Formula & Symmetry & System & Theory & Remark & Result \\
\hline
K3TeF & Pm-3m & +1.2% biaxial strain in the (001) plane & PBE+D3(BJ) & - & hole mass (harmonic mean over directions) 0.676 m_e; energy relative to the unstrained cell 1.414 meV/atom; mean in-plane stress, positive in tension 0.610 GPa \\
ordered Zr0.5Ti0.5O2 & Cm, No. 8 & -1.6% uniaxial strain along [010] & GLLB-SC & doubtful & hole mass (harmonic mean over directions) 4.617 m_e \\
O6PbSc2Zr & R32, No. 155 & - & DFT (PBEsol) & - & hole mass (harmonic mean over directions) 2.958 m_e \\
LaYAl2O6 & I-42m & - & WC & doubtful & hole mass (harmonic mean over directions) 1.077 m_e \\
InN6Sc2Y3 & Cm, No. 8 & - & r2SCAN meta-GGA & - & hole mass (harmonic mean over directions) 0.415 m_e \\
BiSbTe3 & - & atomically thin sheet & DFT (PBEsol) & doubtful & hole mass (harmonic mean over directions) 0.253 m_e \\
F2Ge & P212121, No. 19 & - & DFT (PBE) & - & hole mass (harmonic mean over directions) 2.403 m_e \\
HfO8Ti2Zr & Cmm2, No. 35 & -1% uniaxial strain along [100] & DFT (PBEsol) & - & hole mass (harmonic mean over directions) 2.316 m_e; energy relative to the unstrained cell 1.438 meV/atom; uniaxial stress, positive in tension -3.989 GPa \\
LaO6Sc2Y & Cm, No. 8 & +1.5% uniaxial strain along [100] & r2SCAN meta-GGA & - & hole mass (harmonic mean over directions) 2.243 m_e; energy relative to the unstrained cell 0.970 meV/atom; uniaxial stress, positive in tension 1.775 GPa \\
GaO3Sc & R3c, No. 161 & - & DFT (PBEsol) & doubtful & hole mass (harmonic mean over directions) 1.971 m_e \\
HfZrO4 & Pc & -1% biaxial strain in the (001) plane & GLLB-SC & - & hole mass (harmonic mean over directions) 1.539 m_e \\
ringwoodite (Mg2O4Si) & - & -3% biaxial strain in the (001) plane, other dimensions held & DFT (PBE) & doubtful & hole mass (harmonic mean over directions) 2.132 m_e \\